r²SCAN+rVV10 gives C₁₃H₁₈N₄O₂S in No. 2 a volume of 9 Å³ per atom.
r²SCAN+rVV10 gives BaFGeIn in No. 129 a volume of 24 Å³ per atom.